Computed values

formula  space group  case  method  result
Li4BN2Cl  P4/mmm  -  DFT-PBEsol  elastic constant C33 2.95 GPa; elastic constant C44 1.37 GPa; Poisson's ratio (Hill average) 0.215
Al3PAs2  P3m1  with the lattice vectors of Ga3PAs2  DFT-PBE  elastic constant C33 142.8 GPa; elastic constant C44 37.18 GPa; Poisson's ratio (Hill average) 0.251; longitudinal speed of sound in a polycrystal 6.302 km/s; transverse speed of sound in a polycrystal 3.633 km/s; elastic Debye temperature 423.9 K
ordered Hf0.5Zr0.5C  P4/mmm  -  DFT-PBE  elastic constant C33 490.4 GPa; elastic constant C44 161.3 GPa; Poisson's ratio (Hill average) 0.202; longitudinal speed of sound in a polycrystal 6.971 km/s; transverse speed of sound in a polycrystal 4.261 km/s; elastic Debye temperature 598.7 K
In3NPAs  P3m1  -  DFT (LDA)  elastic constant C33 150.0 GPa; elastic constant C44 26.22 GPa; Poisson's ratio (Hill average) 0.334; Vickers hardness (empirical estimate) 4.325 GPa; longitudinal speed of sound in a polycrystal 4.459 km/s; transverse speed of sound in a polycrystal 2.229 km/s